Simulation summary

We ran r2SCAN+rVV10 on the reaction Ge-O-H* + HfCl4 → Ge-O-HfCl3* + HCl (next cycle's ligand exchange; following O-H* + GeCl4 → O-GeCl3* + HCl and then O-GeCl3* + H2O → O-GeCl2(OH)* + HCl and then O-GeCl2(OH)* + H2O → O-GeCl(OH)2* + HCl and then O-GeCl(OH)2* + H2O → O-Ge(OH)3* + HCl; the grafted Ge is bonded to one O of the surface) on alpha-cristobalite SiO2 (101) surface, single silanol coverage 4.9 /nm² (1.63 nm² cell) and found that its ΔZPE‡ (transition state minus adsorbed state) is -0.15 eV, its zero-point vibrational energy (ZPVE) correction to the TS energy, relative to the separated reactants is -0.12 eV, its ZPE(adsorbed state before reaction) − ZPE(separated reactants) is 0.02 eV and its ΔE_ZPE of the overall reaction, from separated reactants to separated products is -0.14 eV.
We ran DFT-HSE06 on Ti on the Hf site in monoclinic HfO2 (charge +1, spin 1/2, about C1 symmetry, nucleus: Ti with 7 O at 1.88 to 2.24 Å, part of the defect, 2.07 Å from the atom with the most spin) (remark: transition-metal guests' couplings missed their lab check; the orbital term is left out, and may be large) and found that its titanium-47 axial hyperfine parameter b, defined by A∥ = a + 2b is -0.27 MHz.
When a Cl atom (in AlCl3; bonded to Al, and to Ti of the surface; one of 3 alike) of reacted AlCl3 (inserted into a surface bond) on clean C54-TiSi2(001) slab (coverage 0.64 per nm²) is calculated with PBEsol ΔSCF on r2SCAN+rVV10 geometries (remark: its lab check passed, but had no case like this; the thin slab distorts; the surface is metastable, as it has a lower form; other products may be lower), the EB(Cl 2p3/2) (EF = 0, calibrated to one experimental line) is 199.35 eV.
When an isolated Ar⁰–Ni⁰ atom pair (lowest electronic state found, relative to the separate atoms) is calculated with scalar-relativistic Hartree-Fock (remark: not checked against measurements), the interaction energy at a separation of 1.8 Å is 4.522 eV, the interaction energy at a separation of 2 Å is 2.636 eV, the interaction energy at a separation of 2.2 Å is 1.654 eV, the interaction energy at a separation of 2.4 Å is 1.088 eV, the interaction energy at a separation of 2.6 Å is 0.727 eV and the interaction energy at a separation of 2.8 Å is 0.485 eV.
We ran HSE06 on r2SCAN geometries on the metal atom (of those within 4 Å) whose 1s level changes most at interstitial H (charge +1) in amorphous InGaZnO4 cooled from the melt at 3 K/ps (remark: such values missed their lab check, which had only other elements; a learned potential made the glass; some sites include a lasting rearrangement of the glass) and found that its site-averaged magnitude of C_Q for ¹¹⁵In (15 sites with In in that position) is 261 MHz, its smallest absolute ¹¹⁵In quadrupole coupling constant C_Q among 15 sites where the atom is In is 147 MHz, its unsigned quadrupolar coupling C_Q of the ¹¹⁵In nucleus, greatest value among 15 sites where the species is In is 379 MHz, its site-to-site variation in the absolute ¹¹⁵In quadrupole coupling constant C_Q (1σ, 15 indium sites) is 66 MHz, its mean magnitude of the ¹¹⁵In quadrupolar coupling constant C_Q over the 7 sites coordinated by 5 O is 289 MHz and its mean magnitude of the ¹¹⁵In quadrupolar coupling constant C_Q over the 8 sites coordinated by 6 O is 235 MHz.
We ran DFT-r2SCAN on a H interstitial defect adjacent to a H interstitial defect in hafnon (HfSiO4) (charge 0, C2 symmetry, atom: the other of the defect's two H, with 1 H and 1 Hf as neighbours) and found that its single-atom spring constant k_max along the stiffest direction with all other atoms clamped is 37.6 eV/Å², its on-site IFC (intermediate axis, other atoms fixed) is 3.81 eV/Å², its self-force constant along the softest principal axis with the rest of the lattice frozen is 2.54 eV/Å² and its ΔZPE (H − D, harmonic approximation) is 75 meV.
We ran harmonic transition-state theory on optB88-vdW//rev-vdW-DF2 on the HCOOH + O → HCOO + OH reaction with all species adsorbed on Mo(321) (remark: the same calculation in rev-vdW-DF2 missed its lab check on barriers) and found that its log10 of the forward rate coefficient in s⁻¹ per surface site at 200 °C, for unit coverages of the reactants is 11.4, its log10 of the forward rate coefficient in s⁻¹ per surface site at 300 °C, for unit coverages of the reactants is 11.6, its log10 of the forward rate coefficient in s⁻¹ per surface site at 400 °C, for unit coverages of the reactants is 11.6 and its common logarithm of the rate constant of the back reaction in s⁻¹ per site, at 300 °C and unit coverages is 4.8.
We ran r2SCAN+rVV10 on one Xe atom in methylated silica glass (SiCOH) with three Si atoms per methyl group (simulation cell Si30C10O55H30) (at one cell's lowest site, centred 3.25 Å from the nearest atom of the undisturbed glass, closest contact Xe to H 3.30 Å) (remark: not checked against measurements; the glass is a bond-switching model) and found that its E_sol (vs. free gas, < 0 if bound) is -0.35 eV and its change in zero-point energy on dissolution is 0.01 eV.
When wurtzite-type Al0.67Sc0.33N doped with calcium on 2.08% of the cation sites and oxygen on 2.08% of the anion sites (stress-free, one quasi-random Al31Sc16CaN47O cell, single domain) is calculated with DFT-r2SCAN (remark: not checked against measurements), the e33 is 2.58 C/m2, the e31 is -0.72 C/m2, the e15 is -0.24 C/m2 and the e31,eff of a substrate-clamped thin film is -2.42 C/m2.
We ran DFT-r2SCAN on an O atom (bonded to 1 Ga and 3 Zn at 1.86 to 2.09 Å) in amorphous In-Ga-Zn-O (In:Ga:Zn = 1:1:4) (defect-free, quenched sample 4) (remark: such values missed their lab check; a learned potential made the glass) and found that its electric quadrupole coupling constant C_Q of the O-17 nucleus is -3.18 MHz and its EFG asymmetry parameter η is 0.77.
When the reaction Ru(EtCp)(dmpd)* → Ru(dmpd)* + (EtCp)* on Ru(0001) precovered with 5.0 H per nm² (1.59 nm² cell, dmpd: 2,4-dimethylpentadienyl) is calculated with RPBE//rev-vdW-DF2 (remark: the search may have missed a lower arrangement of the layer; DFT didn't follow the whole path; the saddle is mainly another motion than the bond's breaking; the reactant is unbound in this method, so this means little), the activation barrier relative to the adsorbed reactant is 1.44 eV.
We ran DFT-HSE06 on Se on the Si site in zinc-blende SiGe (an ordered alloy, net spin 0 μB at charge +2 and 1 μB at charge +1) and found that its double donor level (+1/+2) above Ev is 0.43 eV and its double donor level (+1/+2) below Ec is 0.66 eV.